Ru replacing Al at the coincidence interface between RuAl(110) and Ti(0001), interfacial area of 1.26 nm² per antisite, 10:18 surface-cell matching, rotated 5.3°, strains of -2.2% and -4.2% applied to Ti
functional: PBEsol
remark: the same calculation in r2SCAN missed its lab check; an idealized interface, with no sites tried inside the Ti; a lower structure may exist; a lower, rearranged form isn't counted; the conductor would break within itself first
negative of the Rice–Wang embrittling potency for an antisite atom on the RuAl fracture surface: 0.74 eV

non-crystalline TiO₂ with 4.1 surface OH groups per square nanometer, reaction O-H* + Ru(PhEt)(Et-chd) → O-Ru(Et-chd)(PhEt·H)* (Ru(PhEt)(Et-chd) = (1-ethyl-1,4-cyclohexadiene)(ethylbenzene)ruthenium), 1.46 nm² slab cell, gas phase at 10 Pa
functional: transition-state theory on r2SCAN+rVV10
remark: this method missed its lab check on sticking probabilities; a higher saddle may lie on the way; a lower path may exist; crowded by its periodic images; one patch of a glass that a learned potential made; the saddle covers only part of the step; with estimated vibrations
log10 of the pre-exponential factor for the reaction from the adsorbed state in s⁻¹ at 250 °C: 11.9
log k (base 10, k in s⁻¹) for the surface reaction from the adsorbed state at 250 °C: -0.7

bare (110) face of tungsten, reaction C2H3O2* → C2H3O* + O* at a full inhibitor layer of acetic acid (bound by AcOH → C2H3O2* + ½ H2; 7.4 per nm²), 1.48 nm² surface unit cell
functional: r2SCAN+rVV10
C–O separation at the saddle point for the bond that breaks: 1.92 Å
lower bound on the magnitude of the imaginary vibrational frequency at the transition state: 312 cm^-1

pristine (010) facet of Pnma NiSi (smallest lattice constant b), C atom (bonded to 2 H, C and Al, and to Ni of the surface) of intact adsorbed AlEt3, adsorbate coverage of 0.89 per nm²
functional: RPBE ΔSCF on r2SCAN+rVV10 geometries
remark: its lab check passed, but had no case like this; the thin slab distorts; the surface is metastable, as it has a lower form; at best metastable, as a reacted form is lower
C 1s binding energy (referenced to the Fermi level, calibrated to one measured line): 283.73 eV

gas-phase reaction HfPh4 → HfPh3 + Ph
functional: PBE0-D3(BJ)
remark: not checked against measurements
bond-breaking enthalpy at 298 K: 374.3 kJ/mol
ΔS_rxn at 298 K and 1 bar: 191 J/(mol K)

gaseous Ga(NHMe), name: (methylamido)gallium
functional: B2GP-PLYP-D3(BJ)//ωB97X-D3(BJ)
remark: not checked against measurements
IP_ad: 7.85 eV

an O vacancy near the interface of amorphous Al2O3 on amorphous InGaZn4O7, 2.2 Å into the amorphous InGaZn4O7 from interface 1, total charge 0, reaction: the O vacancy + H2 → 2 H on its cations
functional: r2SCAN
remark: one path at one site in one model; only H's modes are counted, with one too many at the saddle; not checked against measurements
ZPE correction to the forward barrier (H): 0.036 eV
ΔE_ZPE‡ (forward, D): 0.025 eV
ΔZPE‡_rev (H): 0.001 eV
ZPE correction to the reverse activation energy (D): 0.001 eV
ΔZPE of reaction for H: 0.035 eV
reaction ZPE change, products minus reactants, with D: 0.025 eV

gas-phase reaction GaMe → Ga + Me
functional: PBE0-D3(BJ)
d(Ga-C) to the leaving ligand in the reactant: 2.027 Å
Σ(Wiberg-Mayer bond orders) to the leaving ligand: 0.92
relaxed force constant of the bond that breaks: 171 N/m
total Bader charge of the departing ligand in the reactant complex: -0.52 e
ΔE_elec for dissociation into unrelaxed fragments: 304 kJ/mol